Calculated properties

Calculations on amorphous Bi58Ga19Hf18Ti5 oxide with r2SCAN+rVV10 (remark: a learned potential made the glass) yield a density ρ of 7.907 g/cc, a Young's modulus of 62.9 GPa, a cation coordination number (mean) of 5.22, a mean bond length of 2.172 Å and a ΔE_form of -2.03 eV atom⁻¹.
Calculations on amorphous Zr38Te62 oxide with r2SCAN+rVV10 (remark: a learned potential made the glass) yield a density ρ of 5.186 g/cc, a Young's modulus of 54.2 GPa, a cation coordination number (mean) of 4.82, a mean bond length of 2.037 Å and a ΔE_form of -2.05 eV atom⁻¹.
Calculations on melt-quenched amorphous La2O3-Bi2O3-TiO2-SiO2 (molar ratio 26.9:22.4:34.3:16.4) with r2SCAN with HSE06's shift (remark: a learned potential made the glass) yield a calculated Tauc band gap of 3.85 eV and a n at 633 nm of 2.171.
Calculations on melt-quenched amorphous Se58S29As13 with r2SCAN+rVV10 (remark: a learned potential made the glass) yield a density ρ of 3.614 g/cc, a Young's modulus of 10.7 GPa, a CN_avg of 2.13, a mean bond length of 2.304 Å and a ΔE_form of 0.0618 eV atom⁻¹.
With r2SCAN+rVV10, we obtain for amorphous C56Si30N14 at 2.681 g/cm³ (remark: a learned potential made the glass) a Young's modulus of 248 GPa, a CN_avg of 3.48, a mean bond length of 1.724 Å, a ΔE_form of 0.135 eV atom⁻¹ and a mean normal stress (positive in compression) of -0.48 GPa.
With r2SCAN+rVV10, we obtain for melt-quenched amorphous Si64C26O10 (2.358 g/cm3) (remark: a learned potential made the glass) a Young's modulus of 136 GPa, a CN_avg of 3.69, a mean bond length of 2.057 Å, a ΔE_form of -0.161 eV atom⁻¹ and a mean normal stress (positive in compression) of -5.2 GPa.
Calculations on amorphous Sn29In28Zn26Zr17 oxide with r2SCAN+rVV10 (remark: a learned potential made the glass) yield a density ρ of 6.209 g/cc, a Young's modulus of 107 GPa, a cation coordination number (mean) of 5.47, a mean bond length of 2.088 Å and a ΔE_form of -2.08 eV atom⁻¹.
Calculations on melt-quenched amorphous In2O3-Ga2O3-ZnO (29.1 mol% ZnO and 17.1 mol% Ga2O3, balance In2O3) with r2SCAN meta-GGA (remark: a learned potential made the glass) yield a total dielectric constant (electronic + ionic) of 14.2.
With r2SCAN with HSE06's shift, we obtain for melt-quenched amorphous Te50Ge45Se5 (remark: a learned potential made the glass) a n at 1550 nm of 4.711.
Calculations on amorphous Zn51Sn49 oxide with r2SCAN with HSE06's shift (remark: a learned potential made the glass) yield a n at 633 nm of 2.059.
With r2SCAN meta-GGA, we obtain for melt-quenched amorphous Te44Ga30Se16Ge10 (remark: a learned potential made the glass) a total dielectric constant (electronic + ionic) of 17.3.
With r2SCAN with HSE06's shift, we obtain for amorphous Si30Ga29Sn21In20 oxide (remark: a learned potential made the glass) a calculated Tauc band gap of 3.32 eV and a n at 633 nm of 1.829.
With r2SCAN+rVV10, we obtain for amorphous Sn42In32Ge26 oxide (remark: a learned potential made the glass) a density ρ of 6.194 g/cc, a Young's modulus of 110 GPa, a cation coordination number (mean) of 5.47, a mean bond length of 2.039 Å and a ΔE_form of -1.76 eV atom⁻¹.
With r2SCAN meta-GGA, we obtain for melt-quenched amorphous Te51Ge25As24 (remark: a learned potential made the glass) a total dielectric constant (electronic + ionic) of 23.4.
Calculations on melt-quenched amorphous Al2O3-Ta2O5-SiO2 (molar ratio 43.9:31.6:24.6) with r2SCAN meta-GGA (remark: a learned potential made the glass) yield an energy of formation per atom of -3.014 eV atom⁻¹.
Calculations on amorphous As47Ge22Se31 with r2SCAN meta-GGA (remark: a learned potential made the glass) yield a total dielectric constant (electronic + ionic) of 15.0.